First-principles data

We ran B2GP-PLYP-D3(BJ)//ωB97X-D3(BJ) on gas-phase NbF₄(NCO) fragmenting into NbF₃(NCO) and atomic fluorine (remark: not checked against measurements) and found that its bond dissociation energy (BDE) at 0 K is 5.21 eV.

When the gas-phase dissociation Rh(C5Me5)(C2H4) → Rh(C5Me5) + C2H4 is calculated with B2GP-PLYP-D3(BJ)//ωB97X-D3(BJ) (remark: not checked against measurements), the bond dissociation energy (BDE) at 0 K is 2.44 eV.

We ran ωB97M-V//ωB97X-D3(BJ) on the gas-phase dissociation ZnEtPh → ZnPh + C2H5 (remark: not checked against measurements) and found that its bond dissociation energy (BDE) at 0 K is 2.88 eV.

We ran r2SCAN-D4//ωB97X-D3(BJ) on gas-phase AlFBr₂ fragmenting into AlFBr and atomic bromine (remark: not checked against measurements) and found that its bond dissociation energy (BDE) at 0 K is 4.18 eV.

We ran r2SCAN-D4//ωB97X-D3(BJ) on the gas-phase dissociation InH2(tBu) → InH(tBu) + H (remark: not checked against measurements) and found that its bond dissociation energy (BDE) at 0 K is 2.80 eV.

We ran PBE0-D3(BJ)//ωB97X-D3(BJ) on gas-phase CHFClBr fragmenting into CHFBr and atomic chlorine (remark: not checked against measurements) and found that its bond dissociation energy (BDE) at 0 K is 3.38 eV.

We ran B2GP-PLYP-D3(BJ)//ωB97X-D3(BJ) on the dissociation of gaseous IrBr(CO)₃ into IrBr(CO)₂ and CO (remark: not checked against measurements) and found that its bond dissociation energy (BDE) at 0 K is 1.57 eV.

When the gas-phase dissociation GeH2(NHMe2) → GeH(NHMe2) + H is calculated with ωB97M-V//ωB97X-D3(BJ) (remark: not checked against measurements), the bond dissociation energy (BDE) at 0 K is 3.03 eV.

We ran r2SCAN-D4//ωB97X-D3(BJ) on the gas-phase dissociation InCl2(NC4H8) → InCl(NC4H8) + Cl (ligand: pyrrolidino) (remark: not checked against measurements) and found that its bond dissociation energy (BDE) at 0 K is 3.49 eV.

When the gas-phase dissociation Ti(NMe2)4 → Ti(NMe2)3 + NMe2 is calculated with r2SCAN-D4//ωB97X-D3(BJ) (remark: not checked against measurements), the bond dissociation energy (BDE) at 0 K is 3.33 eV.

We ran B2GP-PLYP-D3(BJ)//ωB97X-D3(BJ) on the gas-phase dissociation TiOI → TiI + O (remark: not checked against measurements) and found that its bond dissociation energy (BDE) at 0 K is 7.26 eV.

We ran ωB97M-V//ωB97X-D3(BJ) on the gas-phase dissociation CF3CHF → CF3CH + F (parent molecule: 1,2,2,2-tetrafluoroethyl radical) (remark: not checked against measurements) and found that its bond dissociation energy (BDE) at 0 K is 5.22 eV.

We ran ωB97M-V//ωB97X-D3(BJ) on the gas-phase dissociation Ta(NtBu) → Ta + NtBu (remark: not checked against measurements; unsure, as CCSD(T) disagrees; an atom's spin-orbit lowering may be too small) and found that its bond dissociation energy (BDE) at 0 K is 5.51 eV.

We ran r2SCAN-D4//ωB97X-D3(BJ) on the dissociation of gaseous BH(OH₂) into BH and H₂O (remark: not checked against measurements; a structure keeps a stray imaginary mode; the neutral has a lower form) and found that its bond dissociation energy (BDE) at 0 K is 0.53 eV.

We ran PBE0-D3(BJ)//ωB97X-D3(BJ) on the gas-phase dissociation AlH3(NMe3) → AlH2(NMe3) + H (remark: not checked against measurements) and found that its bond dissociation energy (BDE) at 0 K is 3.55 eV.

We ran CCSD(T)//ωB97X-D3(BJ) on the gas-phase dissociation HfCl2(OMe) → HfCl2 + OCH3 (remark: not checked against measurements; spin-contaminated) and found that its bond dissociation energy (BDE) at 0 K is 5.27 eV.

We ran ωB97M-V//ωB97X-D3(BJ) on the gas-phase dissociation SiMe2(NMe2) → SiMe2 + NMe2 (remark: not checked against measurements) and found that its bond dissociation energy (BDE) at 0 K is 2.77 eV.

When the gas-phase dissociation HfCpBr3 → HfCpBr2 + Br is calculated with r2SCAN-D4//ωB97X-D3(BJ) (remark: not checked against measurements), the bond dissociation energy (BDE) at 0 K is 4.35 eV.

We ran ωB97M-V//ωB97X-D3(BJ) on the gas-phase dissociation CH2SiMe3 → CH3Si(CH)(CH3)2 + H (parent molecule: trimethylsilylmethyl radical) (remark: not checked against measurements) and found that its bond dissociation energy (BDE) at 0 K is 4.35 eV.

When the gas-phase dissociation AlMe2(NCO) → AlMe2 + NCO is calculated with ωB97M-V//ωB97X-D3(BJ) (remark: not checked against measurements), the bond dissociation energy (BDE) at 0 K is 5.53 eV.

When the gas-phase dissociation PO(OH) → PO + OH is calculated with r2SCAN-D4//ωB97X-D3(BJ) (remark: not checked against measurements), the bond dissociation energy (BDE) at 0 K is 4.65 eV.

We ran B2GP-PLYP-D3(BJ)//ωB97X-D3(BJ) on the gas-phase dissociation BiPh → Bi + Ph (remark: not checked against measurements) and found that its bond dissociation energy (BDE) at 0 K is 2.35 eV.

When the gas-phase dissociation Li(Me-amd) → Li + Me-amd (Me-amd: N,N'-dimethylacetamidinato) is calculated with CCSD(T)//ωB97X-D3(BJ) (remark: not checked against measurements), the bond dissociation energy (BDE) at 0 K is 3.85 eV.

We ran B2GP-PLYP-D3(BJ)//ωB97X-D3(BJ) on gas-phase LaI₃ fragmenting into LaI₂ and atomic iodine (remark: not checked against measurements) and found that its bond dissociation energy (BDE) at 0 K is 3.86 eV.

When the gas-phase dissociation TiCpBr2 → TiCpBr + Br is calculated with ωB97M-V//ωB97X-D3(BJ) (remark: not checked against measurements), the bond dissociation energy (BDE) at 0 K is 3.58 eV.

We ran CCSD(T)//ωB97X-D3(BJ) on gas-phase YCl₃(NH₃) fragmenting into YCl₂(NH₃) and atomic chlorine (remark: not checked against measurements) and found that its bond dissociation energy (BDE) at 0 K is 5.69 eV.

We ran ωB97M-V//ωB97X-D3(BJ) on the gas-phase dissociation Pt(MeCp)Me → PtMe + MeCp (remark: not checked against measurements; a ground state's spin is unsure) and found that its bond dissociation energy (BDE) at 0 K is 2.30 eV.

We ran B2GP-PLYP-D3(BJ)//ωB97X-D3(BJ) on gas-phase VOBr fragmenting into VBr and atomic oxygen (remark: not checked against measurements) and found that its bond dissociation energy (BDE) at 0 K is 6.69 eV.

We ran B2GP-PLYP-D3(BJ)//ωB97X-D3(BJ) on the gas-phase dissociation GaHI → GaH + I (remark: not checked against measurements) and found that its bond dissociation energy (BDE) at 0 K is 1.78 eV.

We ran PBE0-D3(BJ)//ωB97X-D3(BJ) on gas-phase TaClBr₄ fragmenting into TaClBr₃ and atomic bromine (remark: not checked against measurements) and found that its bond dissociation energy (BDE) at 0 K is 2.91 eV.

We ran r2SCAN-D4//ωB97X-D3(BJ) on the dissociation of gaseous BF₃(NH₃) into BF₃ and NH₃ (remark: not checked against measurements) and found that its bond dissociation energy (BDE) at 0 K is 0.87 eV.

We ran B2GP-PLYP-D3(BJ)//ωB97X-D3(BJ) on the gas-phase dissociation AsMe2(NHMe) → AsMe2 + NHMe (remark: not checked against measurements) and found that its bond dissociation energy (BDE) at 0 K is 2.65 eV.